| Compound | Space group | Functional | Result |
|---|---|---|---|
| orthorhombic Zr2RhAl | Amm2, no. 38 | r2SCAN | interband ε2 at 3 eV 15; interband ε2 at 5 eV 8.0 |
| hexagonal Hf4AuAlC2 | P-6m2, no. 187 | r2SCAN | interband ε2 at 3 eV 12; interband ε2 at 5 eV 8.2 |
| Sc2Pt3Ge2 | Pbam | r2SCAN | interband ε2 at 0.5 eV 1.2; interband ε2 at 0.75 eV 9.1; interband ε2 at 1 eV 20; interband ε2 at 1.25 eV 21; interband ε2 at 1.5 eV 22; interband ε2 at 2 eV 28 |
| monoclinic AsIF3 | Pc, no. 7 | r2SCAN+rVV10 | interband ε2 at 3 eV 0.69; interband ε2 at 5 eV 0.15 |
| tetragonal LaTcSi | P4/nmm, no. 129 | r2SCAN | interband ε2 at 0.5 eV 52; interband ε2 at 0.75 eV 53; interband ε2 at 1 eV 37; interband ε2 at 1.25 eV 17; interband ε2 at 1.5 eV 16; interband ε2 at 2 eV 15 |
| tetragonal ScNi2Pd | P4/mmm, no. 123 | r2SCAN | interband ε2 at 0.5 eV 19; interband ε2 at 0.75 eV 22; interband ε2 at 1 eV 17; interband ε2 at 1.25 eV 19; interband ε2 at 1.5 eV 27; interband ε2 at 2 eV 35 |
| hexagonal YPd2B | P6_222, no. 180 | r2SCAN | interband ε2 at 0.5 eV 38; interband ε2 at 0.75 eV 43; interband ε2 at 1 eV 40; interband ε2 at 1.25 eV 33; interband ε2 at 1.5 eV 23; interband ε2 at 2 eV 18 |
| orthorhombic Y3Zn2Ga9 | Immm, no. 71 | r2SCAN | interband ε2 at 3 eV 21; interband ε2 at 5 eV 7.1 |